Pt4Zn3Al [Fmmm] / r2SCAN / density of states within about 0.4 eV of the Fermi energy: 0.214 states/eV per atom
Sc5SbSe5 [C2/m], (100) facet, thickness t = 5.8 Å / PBEsol / density of states within about 0.2 eV of the Fermi energy: 0.411 states/eV per atom
CoAgAl2 [Fm-3m] / r2SCAN / density of states within about 0.4 eV of the Fermi energy: 0.566 states/eV per atom
CaAl2O4 [P21/m], Fe substituting for Al (site 1 of 2), 1 in 8 / PBEsol+SOC / net spin magnetization integrated over the cell: 4.995 μB / largest single-site spin moment (m_max): 3.963 μB / maximum absolute local orbital moment: 0.018 μB
K2NaGa3Te6 [C2/m] / WC (remark: doubtful: the cell and its end members may not have kept one structure) / formation energy referenced to the R-3m phases of NaGaTe2 and KGaTe2: 4.746 meV per atom
SrNiSi2, (11-20) film, about 10 Å thick (on the ordered crystal's own axes) / PBEsol / length of lattice vector a: 6.170 Å / cell parameter along the b axis: 6.750 Å / mean nearest-neighbour distance: 2.490 Å / thickness d from the bottommost to the topmost atom: 8.371 Å
Ca2FeSbO6 [P21/c] / PBEsol (remark: not the ground state) / largest single-site spin moment (m_max): 3.892 μB
Hf3V2Ge3 [P63/mcm] / HSE12s / density of states within about 0.4 eV of the Fermi energy: 0.409 states/eV per atom
CaNi2P2O8 [R-3], substitutional Ba impurity at the Ca site (BaCa), sublattice concentration 1/4 / DD-RSH-CAM / calculated largest spacing between adjacent energy levels near the Fermi level: 8.143 eV / calculated E_LUMO − E_HOMO: 8.143 eV / net spin magnetization integrated over the cell: 0.000 μB / largest single-site spin moment (m_max): 1.857 μB
YAuSi [P-62m], (10-10) facet, thickness t = 18.0 Å / PBEsol / surface energy: 1.7 J/m²
Sc3Ni7B2 [C2/m], neutral N in an interstitial position (N_i), 36 atoms per supercell / OFR2 / density of states within about 0.4 eV of the Fermi energy: 0.538 states/eV per atom
Al5N3O3 [Pmm2] / HSE06 / length of lattice vector a: 3.059 Å / cell parameter along the b axis: 9.290 Å / unit cell dimension c: 4.372 Å
HfTiNbMn3 [I4/mmm] / rVV10 (remark: doubtful: it includes the strain energy of another functional's geometry) / formation energy referenced to the P4/mmm phases of Ti2NbMn3 and Hf2NbMn3: 19.61 meV per atom
MgHfTi2O7 [C2], neutral O vacancy (site 3 of 4), 33-atom cell, from the pure elements / HSE06 / E_form: 5.9 eV
SrScSb [I4/mmm], substitutional Hf impurity at the Sc site (HfSc), sublattice concentration 1/10 / HISS / density of states within about 0.4 eV of the Fermi energy: 0.676 states/eV per atom
Mg2SiO4 [P-3m1], substitutional Ir impurity at the Mg site (IrMg) (site 1 of 2), sublattice concentration 1/12 / SCAN+rVV10 / net spin magnetization integrated over the cell: 0.999 μB / largest single-site spin moment (m_max): 0.825 μB